Simulation summary

[r2SCAN+rVV10] triclinic C12H23BrO3 (space group P-1, no. 2): Br 4p electron count per atom (filled states) = 5.1, band center ε_4p − E_VBM of occupied Br states = -1.33 eV
[r²SCAN] tetragonal SrAu2In2 (space group P4/nmm, no. 129): resistivity–mean free path product along the worst axis = 32.4 ×10⁻¹⁶ Ω m²
[r2SCAN+rVV10] CHCuN7 (space group P212121): separation of the two highest valence bands in the VBM spin channel = 0.00 eV
[HSE06] monoclinic Rb3Ce2ScTe6 (space group C2/m, no. 12): computed minimum vertical gap between the valence and conduction bands = 2.55 eV